{"formula": "Ru", "sg": "P63/mmc", "case": "step along [0001] on the (10-10) surface, unreconstructed, terrace ending in a close pair of planes, one layer high, from the vicinal (4-1-30) surface with terraces 9.4 Å wide, second lowest-energy edge termination in PBEsol, whose least coordinated atom is Ru with 5 neighbours, mean over the Ru atoms with 10 neighbours within 3.15 Å", "xc": "PBEsol", "displacement Δz from the ideal bulk site along the outward normal of the vicinal surface [Å]": 0.01, "mean bond strain with respect to the bulk crystal [%]": -0.3, "centre of the occupied d band (εd − EF) [eV]": -3.00}
{"formula": "cubic nickel monoaluminide(211)", "sg": "Pm-3m", "case": "16.3 Å thick slab, relaxed (1×1) surface cell, cleaved between planes 1.17 Å apart, both surfaces terminated by Ni and Al, Ni atom 0.14 Å below the topmost atom", "xc": "r2SCAN", "outward relaxation relative to the bulk-terminated position [Å]": -0.19, "in-plane displacement from the bulk position [Å]": 0.13, "Bader charge [e]": -1.70, "minimum Ni-Al distance [Å]": 2.315}
{"formula": "cubic ruthenium aluminide", "sg": "Pm-3m", "case": "step running along the [001] direction on the (110) facet, vicinal (430), terrace width = 14.7 Å, step height = 1 layer, unreconstructed, minimum-energy edge termination (PBEsol, midpoint μ), CN_min = 8 (Al), Al excess vs bulk + terraces = 0.5 atoms/period, avg. over Al sites with CN = 10, r_cut = 3.09 Å", "xc": "PBEsol", "displacement Δz from the ideal bulk site along the outward normal of the vicinal surface [Å]": -0.04, "mean bond strain with respect to the bulk crystal [%]": -0.5}
{"formula": "cobalt disilicide", "case": "B step edge (close-packed, triangular microfacet) on the (111) face, fluorite structure, unreconstructed, terrace ending in a whole Si-Co-Si layer, one layer high, from the vicinal (553) surface with terraces 14.1 Å wide, second lowest-energy edge termination in PBEsol at midway chemical potentials, whose least coordinated atom is Si with 4 neighbours, with 1 more Si atom per period than the crystal and its terraces would have, mean over the Co atoms with 7 neighbours within 2.76 Å", "xc": "PBEsol", "displacement Δz from the ideal bulk site along the outward normal of the vicinal surface [Å]": 0.02, "mean bond strain with respect to the bulk crystal [%]": -0.3, "centre of the occupied d band (εd − EF) [eV]": -2.16}